BeC4O4·4H2O (space group Cmcm) by r²SCAN+rVV10 => mean Bader effective charge Q_B of Be 1.77 e, mean Bader effective charge Q_B of H 0.67 e, mean Bader effective charge Q_B of C 0.86 e, mean Bader effective charge Q_B of O -1.32 e
Fe2ScSnO6 (space group P1) by r²SCAN+U => 5p-projected electron count per Sn site in the occupied bands 0.9, DOS-weighted average of E − E_VBM over occupied Sn 5p states -5.54 eV, 2p-projected electron count per O site in the occupied bands 5.1, DOS-weighted average of E − E_VBM over occupied O 2p states -4.03 eV